Simulation summary

wurtzite BP [P63mc], Sn substituting for B, 2.78% Sn by r²SCAN → unit-cell parameter a 3.221 Å, unit cell dimension c 5.330 Å, average bond length at the dopant site (4 nearest neighbors) 2.334 Å, change in average atomic volume 2.576 %
LaV2Si2C [P4/mmm], neutral C vacancy, 24-atom cell, from the pure elements by MS1 (remark: doubtful: it includes the strain energy of another functional's geometry) → defect formation enthalpy ΔH$_f$ 1.02 eV
YZnAsO [R$\bar{3}$m] by GGA-PBEsol → bulk modulus B$_0$ 99 GPa
BaNiGe (100) surface [P4/nmm], thickness t = 10.3 Å by GGA-PBEsol → DOS within ~0.2 eV of E$_F$ 0.842 states/eV per atom
VSe$_2$H, neutral Se monovacancy (v$_\text{Se}$) in a sheet, supercell size: 48 atoms by vdW-DF-cx → calculated widest gap in the density of states around E$_F$ 0.707 eV, calculated energy separation between the highest filled and lowest empty states 0.707 eV
CuInGa$_4$O$_8$ [F$\bar{4}$3m], neutral O monovacancy (VO) (next to 1 Cu and 3 Ga), supercell size: 28 atoms by r²SCAN → DOS within ~0.4 eV of E$_F$ 0.136 states/eV per atom, net spin magnetic moment per cell 0.000 Bohr magnetons, largest local spin magnetic moment μ$_{spin}$ 0.000 Bohr magnetons
Zr5Ge3 [P63/mcm] by r²SCAN → DOS within ~0.4 eV of E$_F$ 0.492 states/eV per atom
Ti$_2$Pt$_3$Cu$_3$ (10$\bar{1}$0) surface [R32], thickness t = 6.1 Å by PET-OMat-S (machine-learned potential) → surface energy γ 1.75 J m⁻²
monoclinic Cr1 Na2 Sc1 Se4 [P2/m, monoclinic] by r²SCAN → unit-cell parameter a 6.634 Å, unit-cell edge length b 3.845 Å, unit cell dimension c 7.211 Å
CoNiPt$_2$ [P$\bar{1}$] by HSE (remark: doubtful: it includes the strain energy of another functional's geometry) → E$_{form}$ -0.35 eV per atom
CsI$_2$Br (cesium diiodobromide) [Pnma], (010) facet, thickness t = 13.1 Å by HSE → conduction band minimum below the vacuum level 3.48 eV
Rb$_5$CuBi$_2$ [R$\bar{3}$m] by r2SCAN0 → calculated band gap 1.57 eV
La2BiSbO4Te2 [Amm2] by GGA-PBEsol → mean bond length at the Sb site for 4-fold coordination 2.179 Å
La$_2$Sc$_4$Ge$_3$O$_2$ [I4/mmm] by MACE-MPA-0 (machine-learned potential) (remark: without LO-TO splitting) → ω$_{max}$(Γ) 339 1/cm
Hf2GeSb [R3m], Bi substituting for Sb, 1 in 13 by TM → DOS within ~0.4 eV of E$_F$ 0.508 states/eV per atom
GaVO$_4$ (gallium orthovanadate) [C2/m], (001) facet, thickness t = 18.6 Å by HSE → calculated band gap 3.72 eV